H-modified W(110) (4.7 H nm⁻² added to the bare surface), recoil ejection of WH from the surface, kick along the outward normal to the group WH as a whole with ligands that it shared with its neighbours, which has 10 W-W, 1 W-H and 2 H-W bonds to the surface and whose W lies 1.11 Å below the highest atom, 0.85 nm² cell at 0 K / r²SCAN / avg. Bader charge (bonded H neighbors, pre-kick): -0.43 e / avg. Bader charge (bonded W neighbors, pre-kick): 0.08 e